First-principles data

We ran HSE on a neutral titanium-on-niobium antisite (site 2 of 3) in Nb2TiC3 (C2/m, #12) (36-atom supercell, referenced to the pure elements) (remark: doubtful: it includes the strain energy of another functional's geometry) and found that its E_f is -0.66 eV.